First-principles data

LDA predicts that Ge2InSbTe5 (space group P-3m1, No. 164) has a density of electronic states g(E) within roughly 0.4 eV on either side of the Fermi level of 0.232 states/eV per atom. PBE gives Ag2CuSn (space group Fm-3m) a density of electronic states g(E) within roughly 0.2 eV on either side of the Fermi level of 0.224 states/eV per atom, a Fermi velocity averaged over the Fermi surface of 11.59 10⁵ m/s, a C11 of 74.62 GPa, a C12 of 85.64 GPa, a C44 of 32.74 GPa and an orientationally averaged unscreened plasma frequency of 6.597 eV. PBE predicts that Cu5ClBr4 (space group I4/mmm, No. 139) (remark: without LO-TO splitting) has a highest Γ-point phonon frequency of 176 cm⁻¹. PBEsol gives RuAsN (space group Pmn21, No. 31) a formation energy from the elements of 0.00 eV per atom.